Calculated properties

Mo_V in V2Ca2O7 in C2/m was studied in r²SCAN with HSE06 band edges, where its trap level E_t − E_v (0/+) equals 3.74 eV, its trap depth E_c − E_t (0/+) equals 1.04 eV, its trap level E_t − E_v (−/0) equals 4.12 eV and its trap depth E_c − E_t (−/0) equals 0.66 eV.

Interstitial H in AgInTeS in Cc was studied in r²SCAN+rVV10 with HSE06 band edges (remark: further charges may be stable), where its trap level E_t − E_v (−/+) equals 1.09 eV and its trap depth E_c − E_t (−/+) equals 0.06 eV.

Within HSE06, H_i in In2ZnTe3Se in P1 is found to have a trap level E_t − E_v (−/+) of 1.30 eV and a trap depth E_c − E_t (−/+) of 0.34 eV.

Within HSE06, C vacancy in 2H-SiC in P63mc (remark: further charges may be stable) is found to have a trap level E_t − E_v (+/2+) of 1.66 eV, a trap depth E_c − E_t (+/2+) of 1.50 eV, a trap depth E_c − E_t (0/+) of 1.42 eV, a trap level E_t − E_v (2−/0) of 2.65 eV and a trap depth E_c − E_t (2−/0) of 0.51 eV.

Within DD-RSH-CAM, Zr_Bi in SnBiBS4 in P2_1 is found to have a trap level E_t − E_v (0/+) of 1.56 eV, a trap depth E_c − E_t (0/+) of 0.67 eV, a trap level E_t − E_v (−/0) of 1.79 eV, a trap depth E_c − E_t (−/0) of 0.44 eV, a trap level E_t − E_v (2−/−) of 1.97 eV and a trap depth E_c − E_t (2−/−) of 0.26 eV.

Si on B's site in Li4Ca(BO3)2 in Pnnm was studied in r²SCAN with HSE06 band edges, where its trap level E_t − E_v (0/+) equals 3.50 eV, its trap depth E_c − E_t (0/+) equals 3.19 eV, its trap level E_t − E_v (−/0) equals 4.30 eV and its trap depth E_c − E_t (−/0) equals 2.38 eV.

Within HSE06, Va_O in La4Si2O7Se3 in I4_1/amd (site 16h at 0 0.03 0.17) (remark: further charges may be stable) is found to have a trap level E_t − E_v (0/2+) of 1.45 eV and a trap depth E_c − E_t (0/2+) of 1.87 eV.

H_i in Bi2CaO4 in C2/c was studied in HSE06, where its trap level E_t − E_v (−/+) equals 3.15 eV and its trap depth E_c − E_t (−/+) equals 0.52 eV.